{"formula": "ordered Ge₀.₅Si₀.₅O₂", "sg": "P3₁21, no. 152", "case": "O(1s) photoemission peak", "xc": "HSE06", "binding energy from the valence band top [eV]": 527.45}
{"formula": "CZTS", "sg": "I4̄, no. 82", "case": "Sn(3d) photoemission peak, reference: white tin, in space group 141", "xc": "r²SCAN", "binding energy from the valence band top [eV]": 486.39, "binding energy shift [eV]": 1.49, "initial state part of the shift [eV]": 0.81, "screening part of the shift [eV]": 0.68}
{"formula": "copper bismuth oxide", "sg": "P4/ncc, no. 130", "case": "Bi(4f) photoemission peak, reference: bismuth, in space group 166", "xc": "r²SCAN", "binding energy from the valence band top [eV]": 157.76, "binding energy shift [eV]": 0.76, "initial state part of the shift [eV]": -0.32, "screening part of the shift [eV]": 1.08}
{"formula": "delafossite copper indium oxide", "case": "Cu(2p3/2) photoemission peak", "xc": "HSE06", "binding energy from the valence band top [eV]": 929.37}
{"formula": "TiS2", "sg": "R-3m", "case": "S 2p3/2 core level", "xc": "HSE06", "binding energy from the valence band top [eV]": 160.42}
{"formula": "stannite copper cadmium tin sulfide", "sg": "I4̄2m, no. 121", "case": "S(2p) photoemission peak, reference: 2H-TaS2, in space group 194", "xc": "r²SCAN", "binding energy from the valence band top [eV]": 162.03, "binding energy shift [eV]": 1.22, "initial state part of the shift [eV]": 0.91, "screening part of the shift [eV]": 0.31}
{"formula": "β-yttrium fluoride", "case": "F(1s) photoemission peak", "xc": "HSE06", "binding energy from the valence band top [eV]": 679.08}
{"formula": "GaAl7N8", "sg": "Cm", "case": "N 1s core level", "xc": "HSE06", "binding energy from the valence band top [eV]": 393.92}
{"formula": "pyrochlore-type scandium disilicate", "case": "O(1s) photoemission peak", "xc": "HSE06", "binding energy from the valence band top [eV]": 527.36}
{"formula": "TaVO₅", "sg": "Pnma, no. 62", "case": "O(1s) photoemission peak, reference: IrO2, in space group 136", "xc": "r²SCAN", "binding energy from the valence band top [eV]": 528.05, "binding energy shift [eV]": -1.95, "initial state part of the shift [eV]": -3.22, "screening part of the shift [eV]": 1.27}
{"formula": "spinel MnFe2O4", "sg": "Fd-3m", "case": "Fe 2p3/2 core level", "xc": "HSE06", "binding energy from the valence band top [eV]": 707.78}
{"formula": "rock-salt yttrium nitride", "sg": "Fm3̄m, no. 225", "case": "N(1s) photoemission peak, reference: TiN, in space group 225", "xc": "r²SCAN", "binding energy from the valence band top [eV]": 394.64, "binding energy shift [eV]": -2.53, "initial state part of the shift [eV]": -2.84, "screening part of the shift [eV]": 0.31}